PoSe₃ [P3̄m1], start: HSE06
functional: G0W0 from HSE06 with spin-orbit coupling
class margin from G₀W₀ quasiparticle energies: 0.07 eV
signed inversion gap at the G0W0 level (negative when bands are inverted): -0.07 eV

rhombohedral PbNb2O6 [R3m]
functional: r2SCANh
formation energy from the elements: -2.6 eV atom⁻¹

YB₆ [Pm3̄m]
functional: r²SCAN
crystallographic density Dx: 3.73 g/cm³
decomposition energy (negative if stable): 15 meV per atom
cohesion energy: 6.34 eV atom⁻¹
DOS at the Fermi level: 0.11 per eV per atom
observed: density = 3.72 g/cm³ (288 K)

NbLuO₃ [Pnma]
functional: HSE
theoretical smallest direct gap: 1.51 eV
theoretical band gap in the presence of spin-orbit coupling: 1.37 eV

CaRhIr [Imma], (101) surface
functional: r²SCAN
vacuum work function: 2.7 eV

Ta4SiAs3 [Pmm2]
functional: r2SCAN+rVV10
net spin moment: 0.0 μB/atom

CuRbSe₄ [P2₁2₁2₁]
functional: r2SCAN+rVV10
theoretical energy gap: 1.2 eV

Al₃Ga₂La₃O₁₂ [I4₁/acd]
functional: r²SCAN
net spin moment: 0.0 μB/atom